DFT results

crystal  space group  system  functional  result  experiment
Li₄InGa₃Te₈  P4̄  -  r2SCAN+rVV10  net magnetic moment μ 0.00 μB/atom  -
MoO₃  P6₃  -  HSEsol, of the electrons alone, at long wavelengths  real part of the refractive index 2.276; optical birefringence 0.112  MoO3 (Pnma): refractive index = 2.3
Hg3IrO6  R-3  -  r2SCAN meta-GGA  volume per atom 15.1 Å³ per atom  -
ScAs  P6₃/mmc  -  r2SCAN meta-GGA  heat of formation -1.51 eV atom⁻¹  ScAs (NaCl structure, Fm-3m): formation enthalpy = -65.2 kcal/mol
Cs₈Sb  I4/m  -  r2SCAN meta-GGA  energy width ΔE of the transparent range above the lowest plasmon resonance 0.00 eV; hyperbolic window width ΔE 0.00 eV; chroma C* 26; L* colour parameter 49; a* 15; CIELAB yellow-blue coordinate b* 21  -
Li₃MgGeP₃  C222₁  -  r2SCAN meta-GGA  net magnetic moment μ 0.00 μB/atom  -
α-Sb₂Te₃  -  -  r2SCAN+rVV10  density 6.33 g/cm^3; E_coh 2.75 eV atom⁻¹  density = 6.52 g/cm³, cohesive energy = 2.53 eV per atom (heats of formation)
LuPt₂CdBi₂  I4̄2d  -  r2SCAN+rVV10  K_0 103 GPa  -
CsPbP  P6₃mc  -  r2SCAN+rVV10  net magnetic moment μ 0.00 μB/atom  -
ReMnB₂  Pmc2₁  -  r2SCAN, from the Fermi surface  mean plasma energy ħω_p 3.21 eV  -
Y2CrTaO7  Imma  -  r2SCAN+U  heat of formation -3.42 eV atom⁻¹  -
Mg2Ge3O8  C2/m  -  HSE06 hybrid DFT  calculated bandgap energy 5.32 eV  -
Sr2AgInAsPH2  Pmna  -  r2SCAN meta-GGA  heat of formation -0.68 eV atom⁻¹  -
Ba₂SnSbO₆  I4/mmm  (112) facet  r2SCAN+rVV10  surface energy γ 1.06 J/m²  -
AgZn₂GaSe₄  I4̄2m  -  DD-RSH-CAM with spin-orbit coupling  calculated bandgap energy 2.27 eV  -
Co₂FeGa  Fm3̄m  -  r2SCAN meta-GGA  K_0 203 GPa  -